Computed values

Crystal & Space group & Functional & Remark & Result & observed \\
\hline
LiAg$_2$LaCl$_6$ & #146 & r2SCAN+rVV10 & - & m$_e$* 0.57 m_e & - \\
Hf4IrGa3 & Pmm2 & DFT-r2SCAN & - & incompressibility 146 GPa & - \\
Na$_5$MnO$_4$ & #31 & r2SCAN+U & - & m$_e$* along a 5.2 m_e; m$_e$* along c 14 m_e; b-axis electron effective mass 26 m_e & - \\
K$_2$Ag$_2$GeSe$_4$ & #70 & r2SCAN+rVV10 & - & calculated band-gap energy 1.49 eV & K2Ag2GeSe4 (orthorhombic): band gap 2.0 eV \\
NaLiHgBr$_4$ & #74 & r2SCAN+rVV10 & - & energy separation between the two highest valence bands 0.01 eV & - \\
Cu2MgF8 & P21/c & DFT-r2SCAN & - & Mg quadrupolar coupling constant C$_Q$ (absolute value) 3.04 MHz; highest Mg NQR frequency 0.913 MHz & - \\
CaMn2As2 & P-3m1 & DFT-r2SCAN & - & avg. Bader vol. (Ca) 14.1 Å^3; avg. Bader vol. (Mn) 14.8 Å^3; avg. Bader vol. (As) 32.0 Å^3 & - \\
Rb$_2$PmDySe$_4$ & #10 & r2SCAN+rVV10 & 4f levels left out & E_above_hull 3 meV atom⁻¹; volumetric mass density 5.34 g/cm³ & - \\
Rb3ThF7 & Cm & DFT-r2SCAN & - & 2p orbital population per F atom (occupied states) 5.6; centroid of the occupied F 2p PDOS (E$_{VBM}$ = 0) -0.72 eV & - \\
Ba$_2$Ca(VO)$_2$(PO$_4$)$_4$ & #7 & DFT-r2SCAN & - & r2SCAN gap without SOC 2.02 eV & - \\
GdTmH$_2$Cl$_4$ & #187 & DFT-HSE06 & 4f levels left out & calculated band-gap energy 5.31 eV & - \\
Sr2B5O9Cl & Pnn2 & DFT-r2SCAN & - & bulk modulus of elasticity 71.8 GPa & - \\